{"formula": "H₂O₂* dissociation to 2 OH* on the Ir(111) surface covered with 2.9 CH₂CHCH₂ per nm²", "case": "1.03 nm² surface supercell", "xc": "rev-vdW-DF2", "remark": "this method missed its lab check on clean surfaces' barriers; it binds differently on the clean surface", "ΔETS relative to the clean surface (gas-phase reference for both) [eV]": 0.05}
{"formula": "reaction Rh(cod)(Cp)* → Rh(Cp)* + cod* on Rh(111) precovered with 7.6 O per nm²", "case": "1.57 nm² cell, cod: 1,5-cyclooctadiene", "xc": "optB88-vdW//rev-vdW-DF2", "remark": "the same calculation in rev-vdW-DF2 missed its lab check on clean surfaces' barriers; the layer has a lower arrangement that the search missed; the saddle has no imaginary mode on a rigid slab; the search may have missed a lower arrangement of the layer; DFT didn't follow the whole path; the clean surface's value is doubtful", "ΔETS relative to the clean surface (gas-phase reference for both) [eV]": 0.16}
{"formula": "surface reaction MoOCl₄_ads → MoOCl₃_ads + Cl_ads on Mo(321) with 7.2 × 10¹⁴ cm⁻² of preadsorbed Cl", "case": "1.11 nm² surface supercell", "xc": "r²SCAN+rVV10//rev-vdW-DF2", "remark": "the same calculation in rev-vdW-DF2 missed its lab check on clean surfaces' barriers; the saddle has no imaginary mode on a rigid slab; the layer rearranges into a higher form than its reference, and a lower one may exist", "ΔETS relative to the clean surface (gas-phase reference for both) [eV]": 4.21}
{"formula": "the reaction HCHO* → CH2* + O* on Ru(0001) precovered with 1.3 hfac per nm²", "case": "1.59 nm² cell, hfac: hexafluoroacetylacetonate", "xc": "RPBE//rev-vdW-DF2", "remark": "the clean surface's cell may differ in width", "ΔETS relative to the clean surface (gas-phase reference for both) [eV]": 0.10}